formula; symmetry; case; method; remark; result; experiment
LaFeSi2; Cmcm; (100) surface, 4.1 Å film; optB88-vdW; -; work function 3.08 eV; -
TiVO4; C222_1; (110)-oriented surface, slab thickness = 4.6 Å; r²SCAN+D3(BJ); -; largest local magnetic moment (spin contribution) 0.799 Bohr magnetons; -
Ca4BiAsO; Cmcm; -; HSE; -; calculated band gap 1.68 eV; -
TaFe; Pm-3m; (110)-oriented surface, slab thickness = 10.7 Å; HSE; -; "DOS near EF (about ±0.2 eV) 0.566 states/eV per atom; spin polarization ratio near the Fermi energy 9.17 %; largest local magnetic moment (spin contribution) 2.327 Bohr magnetons"; -
LaTaGe; P4/nmm; (100)-oriented surface, slab thickness = 10.1 Å; HSE; -; DOS near EF (about ±0.2 eV) 0.671 states/eV per atom; -
RuPdAs; F-43m; (110)-oriented surface, slab thickness = 8.1 Å; HSEsol+SOC; -; DOS near EF (about ±0.2 eV) 0.443 states/eV per atom; -
MoTe2; P63mc; sheet, 2 layers; r²SCAN+rVV10; -; valence band maximum below the vacuum level 5.09 eV; MoTe2 (P63/mmc): ionisation energy = 4.9 eV ((0001) face, photoemission)
TaNbWRu; F-43m; (110)-oriented surface, slab thickness = 9.0 Å; r²SCAN+SOC; -; work function 4.63 eV; -
VMo4; C2/m; (001)-oriented surface, slab thickness = 5.3 Å; r²SCAN; -; "avg. NN distance rNN 2.473 angstrom; slab thickness between the outermost nuclei 4.178 angstrom; smallest interatomic separation 2.410 angstrom"; -
ordered PbS0.25Se0.75; Imm2; Sb-for-Pb substitution (site 2 of 3), site fraction 1/16; TM; doubtful: it includes the strain energy of another functional's geometry; substitutional energy 1.24 eV; -
CuAu-ordered CuInS2; P-4m2; Ir substituting for In, 1 in 8; HSE; -; "calculated largest spacing between adjacent energy levels near the Fermi level 0.444 eV; calculated occupied-unoccupied gap 0.000 eV; cell spin magnetic moment 2 Bohr magnetons; largest local magnetic moment (spin contribution) 1.129 Bohr magnetons"; undoped CuInS2 (chalcopyrite, I-42d): band gap = 1.5 eV
Ta5Ru6Pt; Immm; -; MACE-MPA-0 (machine-learned potential); -; average volume per atom 15.8 Å^3/atom; -
HfZrAg; P4/mmm; (110)-oriented surface, slab thickness = 4.5 Å; r²SCAN; -; surface energy γ 1.81 J m-2; -
Ir3Pt; R-3m; (11-20) surface, 4.1 Å film; HSE03; doubtful: it includes the strain energy of another functional's geometry; surface energy γ 2.85 J m-2; -
WTiC2; P31m; (10-10)-oriented surface, slab thickness = 5.9 Å; r²SCAN+SOC; -; work function 5.11 eV; -
Ba2SrSn2Sb4; C2/m; -; PET-OMat-S (machine-learned potential); -; bulk modulus K 23 GPa; -
Rh2CuAl; Fm-3m; Pt-for-Cu substitution, site fraction 1/8; r²SCAN; -; substitutional energy 0.61 eV; -
CuCoTiSe4; Imma; -; PET-OMat-S (machine-learned potential); -; "polycrystalline shear modulus in the Voigt-Reuss-Hill approximation 27.36 GPa; VRH-averaged elastic modulus E 73.86 GPa; highest Γ-point phonon frequency of the simulation cell 276.2 cm-1; Poisson's ratio (Voigt–Reuss–Hill average) 0.350; longitudinal sound speed in the polycrystalline material 4.487 km s⁻¹; transverse wave speed cT in a polycrystalline solid 2.156 km s⁻¹"; -
SnSb2Te4; R-3m; Pt substituting for Sb, 1 in 8; HSE; -; calculated occupied-unoccupied gap 0.000 eV; -
Y2S2Se; Immm; (100) surface, 12.0 Å film; r²SCAN; -; surface energy γ 1.01 J m-2; -
Nb6CoRh; Pm-3; -; r²SCAN; -; "mass per unit volume 8.990 g/cc; avg. NN distance rNN 2.614 angstrom; a-axis lattice constant 5.103 angstrom; average nearest-neighbor distance around Rh (CN = 12) 2.856 angstrom; average nearest-neighbor distance around Co (CN = 12) 2.849 angstrom"; -
Ti3SiO8; Cm; neutral Ti vacancy (4-fold site), 36-atom cell, from the pure elements; MACE-MPA-0 (machine-learned potential); -; defect formation enthalpy ΔHf 13.24 eV; -
InGaNAs; Pmm2; -; GGA-PBEsol; -; DOS near EF (about ±0.4 eV) 0.230 states/eV per atom; -
CsScHgF6; P312; -; SevenNet-0+D3(BJ) (machine-learned potential); -; "polycrystalline shear modulus in the Voigt-Reuss-Hill approximation 8.39 GPa; VRH-averaged elastic modulus E 22.57 GPa; stiffness matrix element C11 48.00 GPa; stiffness matrix element C12 32.33 GPa; stiffness matrix element C13 14.83 GPa; stiffness matrix element C33 23.38 GPa"; -
Sb6STe8; Cm; sheet, 1 layer; HSE06+D3; -; "avg. NN distance rNN 2.916 angstrom; out-of-plane distance between the outermost atoms 7.405 angstrom; a-axis lattice constant 7.274 angstrom"; -
La2PtPd; -; (11-20) surface slab, thickness ≈ 8 Å, indexed as {110} in the underlying cubic cell, Gd substituted for the outermost La; r²SCAN; -; "spin polarization ratio near the Fermi energy 14.38 %; largest local magnetic moment (spin contribution) 7.141 Bohr magnetons"; -
HfTi2VO8; Cm; neutral O vacancy (site 3 of 8), calculated in a cell of 36 atoms; PBEsol+U; -; "cell spin magnetic moment 5 Bohr magnetons; largest local magnetic moment (spin contribution) 1.794 Bohr magnetons"; -
ordered In0.25Ga0.5Al0.25P; P3m1; -; r²SCAN; -; "a-axis lattice constant 3.925 angstrom; lattice parameter c 12.98 angstrom"; -
SiS; Cmc2_1; freestanding sheet, 1-layer-thick film; MS-B86bl; -; valence band maximum below the vacuum level 5.06 eV; -
Mg5RhCu; C2/m; -; HSE; -; calculated band gap 0.00 eV; -
CaCu4In; F-43m; neutral In-on-Cu antisite, 24-atom cell; GGA-PBEsol; -; DOS near EF (about ±0.4 eV) 0.318 states/eV per atom; -
LuB2C; Pbam; Ge-for-C substitution, site fraction 1/8; GGA-PBEsol; -; substitutional energy 3.74 eV; -